First-principles data

With TASK on r²SCAN geometries, we obtain for niobium-doped SnO2 (space group P42/mnm) with 4.17% of the tin substituted (1.1×10²¹ dopant atoms/cm³) (regularly spaced neutral dopants, constrained to the pristine r2SCAN cell, no SO coupling) (remark: the same calculation in HSE06 missed its lab check; dopant states pin the Fermi level, so the carrier count is an estimate) a Fermi level above the valence band edge of 3.064 eV and a rise of the absorption edge of 0.450 eV. Calculations on the reaction Ru(chd)(CO)3 → Ru(chd)(CO)2* + CO (Ru(chd)(CO)3 = tricarbonyl(1,3-cyclohexadiene)ruthenium) on β-Si3N4(0001) with 6.0 OH/nm² and 6.0 NH/nm² (A = 1.50 nm², P = 10 Pa) with transition-state theory on HSE06-D3(BJ)//r²SCAN+rVV10 (remark: r2SCAN+rVV10 missed its lab check on sticking probabilities; the slab has a lower form) yield a Arrhenius activation energy of the reaction from the adsorbed state (250 °C) of 1.55 eV, a log10 of the rate constant of the reaction from the adsorbed state in s⁻¹ (250 °C) of -1.7, a log10 of the reverse rate constant in s⁻¹ (250 °C) of 10.0 and a log10 of the reaction probability per collision (250 °C) of -14.2. With DFT (r2SCAN), we obtain for an O atom (of a hydroxyl; neighbours Zn at 2.04 Å (which has 4 O), In at 2.21 Å (6 O), In at 2.25 Å (6 O); H at 1.008 Å; 1.01 Å from the defect) at interstitial H (charge +1; as a hydroxyl; nearest metals In at 2.3 Å, Zn at 2.5 Å, In at 2.6 Å, In at 2.6 Å and In at 2.9 Å) in amorphous indium zinc oxide with an atomic In:Zn ratio of 1:1 (remark: such values missed their lab check; a learned potential made the glass; the sign means little, as η is near 1) a quadrupole coupling C_Q of ¹⁷O of 3.78 MHz and a field-gradient asymmetry η of 0.72. Calculations on Cu_5 adsorbed on O-for-N substituted TiN(111) (the next N layer fully replaced by O) (adsorbed without reacting with the surface) with r²SCAN+rVV10 (remark: this method missed its lab check; an idealized termination; the flat form isn't level) yield an energy of the heaped or upright form less the flat-lying form of -0.31 eV. With r²SCAN with semicore states, we obtain for a Zn atom (bonded to 4 O at 1.89 to 2.32 Å) in amorphous InGaZnO4 of low density (4.75 g/cm³) (defect-free, quenched sample 3) (remark: such values missed their lab check; a learned potential made the glass) a quadrupole coupling C_Q of ⁶⁷Zn of 39.5 MHz. With PBE0-D3(BJ), we obtain for the gas-phase reaction ZnCl(NEt2) → ZnHCl + EtN=CHMe (remark: not checked against measurements) a reaction enthalpy at 298 K of 90.5 kJ/mol and a reaction entropy at 298 K and 1 bar of 163 J/(mol K). Calculations on a C atom (bonded to 3 H and O; C-O 1.40 Å; one of 2 alike) of intact adsorbed Hf(OMe)4 on p(2×1)-O/Mo(110) (0.5 ML, threefold hollow) (adsorbed at an areal density of 0.89/nm²) with PBEsol ΔSCF on r²SCAN+rVV10 geometries (remark: not checked against measurements; the hole is probably overscreened in this small cell) yield a core-level C 1s binding-energy shift (relative to C bonded to 3 H and O in gaseous Hf(OMe)4, after adding the adsorbate-free surface's work function) of -0.39 eV. With r²SCAN + Landauer transport, we obtain for interstitial H at the Σ3 (112)[1-10] symmetric tilt grain boundary in CsCl-type NiAl (solute coverage 1.24 atoms/nm²) (remark: this method missed its lab check on pure metals' clean boundaries) a specific resistance added to the clean boundary's of 0.010 fΩ m², a specific resistance of 0.300 fΩ m², a mean electron reflection probability of 23.9 % and a Landauer conductance per area of 0.7972 ×10¹⁵ S/m². Calculations on (Ca, Hf)-codoped w-GaN with Ca on 8.33% and Hf on 8.33% of cation sites (stress-free, single Ga40Ca4Hf4N48 special quasirandom structure, collective polarization reversal through the hexagonal-BN-like intermediate) with DFT (LDA) (remark: not checked against measurements) yield a switching barrier of 326.9 meV per formula unit, an energy of the reversed state relative to the start, with the dopants left in place of 12.9 meV per formula unit and a spontaneous polarization (half the charge switched along c) of 125.8 μC/cm². With ωB97M-V//ωB97X-D3(BJ), we obtain for the gas-phase dissociative electron attachment e⁻ + GaCl2(NH3) → GaCl2⁻ + NH3 (remark: not checked against measurements) a thermochemical threshold energy at 0 K of -2.20 eV. Calculations on aluminum-site iridium in alpha-Al2O3 (net magnetization 2 μB (q = +2), 1 μB (q = +1)) with HISS (remark: this method missed its lab check) yield a transition level above valence band (+2/+1) of 1.47 eV and a transition level below conduction band (+2/+1) of 7.98 eV. Calculations on platinum at a substitutional site complexed with zinc at a substitutional site in Si (net magnetization 0 μB (q = 0), 1 μB (q = -1)) with HISS yield a mass-weighted displacement ΔQ between the charge states (0/-1) of 3.60 amu^½ Å and a largest displacement of an atom between the charge states (0/-1) of 0.21 Å. Calculations on rutile TiO2 with 5 Sn for Ti in 8 formula units (one quasi-random cell, stress-free, space group Imm2) with r²SCAN+rVV10 (remark: not checked against measurements) yield a share of O in the valence band edge of 1, a share of Ti in the conduction band edge of 0.86, a share of O in the conduction band edge of 0.08 and a share of Sn in the conduction band edge of 0.07. Calculations on wurtzite AlN with Y on 16.7% of the cation sites (stress-free, one quasi-random Al40Y8N48 cell, uniform polarization reversal through the layered hexagonal structure) with DFT (r2SCAN) (remark: not checked against measurements) yield a switching barrier of 245.9 meV per formula unit and an energy of the reversed state relative to the start, with the dopants left in place of 5.0 meV per formula unit. Calculations on a free-standing (110) film of 12 cation layers cut from rock salt (Fm-3m) AlN (bare) with r²SCAN on r²SCAN+rVV10 geometries (remark: not checked against measurements) yield a surface energy (mean of both faces) of 3.55 J/m2, an energy relative to the bulk wurtzite (P63mc) phase of 755.0 meV per cation, an energy of the crystal that it was cut from relative to the bulk wurtzite (P63mc) phase of 331.0 meV per cation and a magnitude of the difference between its faces' vacuum levels of 0.00 eV. Calculations on an Al atom (bonded to 6 O at 1.83 to 1.97 Å; 5.9 Å into the amorphous Al2O3 from the interface) in a stack of a-Al2O3 on monolayer MoS2 with HSE06 ΔSCF on HSE06+D3(BJ) geometries (remark: atoms' shifts narrowly missed their lab check; one small model of the interface; the frozen core made Al's shifts 12% off in test molecules) yield a core-level Al 2p binding-energy shift (relative to the mean line inside the amorphous Al2O3) of -0.38 eV. Calculations on diffusion of interstitial helium in Al (path: the lowest for long-range travel) with RPBE (remark: a rival form or path lies close; the same calculation in PBEsol missed its lab check) yield a lowest principal value of the saddle's elastic dipole less the ground state's orientation average (positive if it expands the crystal) of -1.7 eV, a middle principal value of the saddle's elastic dipole less the ground state's orientation average (positive if it expands the crystal) of 2.5 eV and a highest principal value of the saddle's elastic dipole less the ground state's orientation average (positive if it expands the crystal) of 2.5 eV. With HSE06-D3//r²SCAN+rVV10, we obtain for MgCp2 adsorbed on hydroxylated monoclinic HfO2(-111), with 2.3 terminal OH, 2.3 bridging OH and 2.3 H2O per nm² (molecular adsorption, coverage 0.76 nm⁻²) (remark: not checked against measurements; partly dissociated, with a bond stretched by over 18%; a bond of the surface opens) an adsorption energy (negative if bound) of -1.60 eV. Calculations on the reaction AlH(dmap)* → Al(dmap)* + H* on Cu(111) (dmap: 1-dimethylamino-2-propoxide) with rev-vdW-DF2 yield a Al-H distance in the transition state (breaking bond) of 2.11 Å, a magnitude of the transition state's imaginary frequency (rigid slab) of 411 cm-1, a net Bader charge on the adsorbate in the transition state of 0.68 e and a zero-point correction to the forward barrier of -0.06 eV. With ωB97M-V/C-PCM//B3LYP-D4, we obtain for the aqueous-phase scission of the Si-C linkage by F⁻ in the SiF3-CH3 cluster representing a low-κ organosilicate dielectric (microsolvated by 3 extra waters, 1 mol/L etchant, associative route) (remark: this method missed its lab check) a Gibbs energy barrier at 25 °C (largest rise from the reactants or any minimum reached first, even off the path) of 124.0 kJ/mol and a log10 of the Eyring rate per bond in s⁻¹ (25 °C, 1 mol/L of etchant) of -8.9. With hybrid DFT (HSE06), we obtain for oxygen-site boron in hafnon (HfSiO4) (each chemical potential set to the energy per atom of the pure element) (remark: an unsure finite-size correction; not checked against measurements) a formation energy with Fermi level at valence band top (charge +5) of -7.98 eV. Calculations on the gas-phase dissociation MoCpBr → MoCp + Br with PBE0-D3(BJ)//ωB97X-D3(BJ) (remark: not checked against measurements) yield a bond dissociation energy at 0 K of 4.68 eV. Calculations on the etch step *InF + F2(g) → *InF-F + F (on 1 P) (F2 splitting its F-F bond; once the site has reacted with 1 F2) on bare InP(110) (1.47 nm² cell) with r²SCAN+rVV10 (remark: the saddle covers only a later part of the step) yield a zero-point correction to the activation barrier (from the start of the path) of 0.00 eV and a zero-point correction to the transition-state energy (relative to the separated reactants) of 0.04 eV. Calculations on rutile TiO2 with 1 Al for Ti and 1 F for O in 8 formula units (lowest arrangement found, (001) film at -2% biaxial strain, space group Cm, the ideal rutile cell's axes a ≤ b) with DFT-PBEsol (remark: the same calculation in PBEsol on the r2SCAN+rVV10 structure missed its lab check) yield an optical permittivity along a of 6.45, an optical permittivity along b of 6.45 and an optical permittivity along c of 7.36.